Computed values

BaOsFeO6 [P312, trigonal], neutral missing oxygen atom, 27-atom cell, from the pure elements | r2SCAN+rVV10 (remark: doubtful: it includes the strain energy of another functional's geometry) | formation energy: 2.54 eV
In2Al6P5As3 [P3m1, trigonal], neutral antisite indium on the phosphorus sublattice (site 5 of 5), 48-atom cell, from the pure elements | DFT (r2SCAN) | formation energy: 4.08 eV
BeCdSe2 [P-4m2, tetragonal], neutral missing cadmium atom, 32-atom cell, from the pure elements | DFT (r2SCAN) | formation energy: 2.96 eV
TaNb2MoS8 [Cm, monoclinic], neutral native tantalum interstitial, 24-atom cell, from the pure elements | HSE06+D3(BJ) (remark: doubtful: it includes the strain energy of another functional's geometry) | formation energy: -3.13 eV
MgRh2Si [Cmcm, orthorhombic], neutral missing magnesium atom, 24-atom cell, from the pure elements | DFT (r2SCAN) | formation energy: 2.73 eV
MoPt2 [Cmcm, orthorhombic], neutral missing platinum atom, 36-atom cell, Pt-rich | hybrid DFT (HSE06) (remark: doubtful: it includes the strain energy of another functional's geometry) | formation energy: 2.68 eV
KAlS2 [C2], neutral K interstitial, 32-atom cell, from the pure elements | rMS-RPBEl (remark: doubtful: it includes the strain energy of another functional's geometry) | formation energy: 1.14 eV
Sn3Ge3Si4 [Cm, monoclinic], neutral native germanium interstitial, 30-atom cell, from the pure elements | DFT (r2SCAN) | formation energy: 3.54 eV
Ba2Sc2Sb2P [I4/mmm, tetragonal], neutral antisite scandium on the antimony sublattice, 35-atom cell, from the pure elements | DFT (PBEsol) | formation energy: 3.97 eV
MoSi5C6 [P3m1, trigonal], neutral missing silicon atom (site 3 of 5), 48-atom cell, from the pure elements | SCAN+rVV10 (remark: doubtful: it includes the strain energy of another functional's geometry) | formation energy: 6.98 eV
TiNbCAs [P-3m1, trigonal], neutral antisite carbon on the titanium sublattice, 32-atom cell, from the pure elements | hybrid DFT (HSE06) (remark: doubtful: it includes the strain energy of another functional's geometry) | formation energy: 7.91 eV
Pb2HfSnO6 [R3, rhombohedral], neutral missing lead atom (site 1 of 2), 30-atom cell, from the pure elements | r2SCAN+rVV10 (remark: doubtful: it includes the strain energy of another functional's geometry) | formation energy: 4.85 eV
Hf6TiC5N2 [Cm, monoclinic], neutral missing hafnium atom (site 4 of 6), 42-atom cell, from the pure elements | hybrid DFT (HSE06) (remark: doubtful: it includes the strain energy of another functional's geometry) | formation energy: 9.63 eV
RhPt [P4/nmm], neutral Rh vacancy, 32-atom cell, Rh-rich | DFT (r2SCAN) | formation energy: 1.21 eV
LaAu2Zn2 [I4/mmm, tetragonal], neutral missing gold atom, 25-atom cell, from the pure elements | DFT (r2SCAN) | formation energy: 1.63 eV
NbMoN2 [Pmma], neutral N vacancy (next to 4 Mo and 2 Nb), 32-atom cell, from the pure elements | hybrid DFT (HSE06) (remark: doubtful: it includes the strain energy of another functional's geometry) | formation energy: 2.28 eV
Ti2NbTa2C5 [R-3m, rhombohedral], neutral missing titanium atom, 40-atom cell, from the pure elements | hybrid DFT (HSE06) (remark: doubtful: it includes the strain energy of another functional's geometry) | formation energy: 7.96 eV
Li2PbSnS2Se2 [C2, monoclinic], neutral missing sulfur atom, 32-atom cell, from the pure elements | r2SCAN+rVV10 | formation energy: 1.77 eV
RbKAuSb [P21/m, monoclinic], neutral missing potassium atom, 32-atom cell, from the pure elements | MACE-MPA-0 (machine-learned potential) | formation energy: 0.98 eV
CaPdIn [P31m, trigonal], neutral missing palladium atom (next to 3 Ca and 6 In), 27-atom cell, from the pure elements | DFT (r2SCAN) | formation energy: 1.66 eV
TaW2MoSe8 [P-6m2, hexagonal], neutral missing tungsten atom, 36-atom cell, from the pure elements | r2SCAN+rVV10 | formation energy: 5.13 eV
Cd2SeTe [Pmm2], neutral Cd vacancy (site 5 of 6), 24-atom cell, from the pure elements | DFT (r2SCAN) (remark: doubtful) | formation energy: 2.97 eV
BaCuSn [P-6m2, hexagonal], neutral native tin interstitial, 24-atom cell, from the pure elements | PET-OMat-S (machine-learned potential) | formation energy: 0.10 eV
La2Ir4ZnGe3 [P-4m2, tetragonal], neutral antisite germanium on the iridium sublattice (site 1 of 3), 30-atom cell, from the pure elements | DFT (r2SCAN) | formation energy: 1.82 eV
SrMgIrO6 [P312, trigonal], neutral native strontium interstitial, 27-atom cell, from the pure elements | hybrid DFT (HSE06) (remark: doubtful: it includes the strain energy of another functional's geometry) | formation energy: -5.88 eV
Sc3SiSe2 [C2/c, monoclinic], neutral missing scandium atom (site 2 of 2), 36-atom cell, from the pure elements | r2SCAN+D3(BJ)-ATM (remark: doubtful: it includes the strain energy of another functional's geometry) | formation energy: 3.03 eV
In3Ga2Al2As7 [P1, triclinic], neutral antisite arsenic on the gallium sublattice (site 2 of 2), 28-atom cell, from the pure elements | DFT (PBEsol) | formation energy: 1.86 eV
Ge9Si7 [Cm, monoclinic], neutral missing germanium atom (site 3 of 9), 48-atom cell, Si-rich | DFT (r2SCAN) | formation energy: 3.41 eV
IrGe4 [C2/c, monoclinic], neutral native iridium interstitial, 30-atom cell, Ir-rich | r2SCAN+SOC (remark: doubtful: the cells may differ in a second way, such as a distortion that only some of them made, so their differences needn't come from the stated change) | formation energy: -0.12 eV
AuAg [P-3m1, trigonal], neutral missing gold atom, 36-atom cell, Au-rich | vdW-DF-C09 (remark: doubtful: it includes the strain energy of another functional's geometry) | formation energy: 1.26 eV
Mg3Cd2HgTe6 [Cm, monoclinic], neutral missing tellurium atom (site 3 of 6), 36-atom cell, from the pure elements | LAK (remark: doubtful: it includes the strain energy of another functional's geometry) | formation energy: 1.70 eV
Sr2PtNi3Sb4 [P-4m2, tetragonal], neutral missing antimony atom (site 1 of 3), 30-atom cell, from the pure elements | DFT (PBEsol) | formation energy: 1.76 eV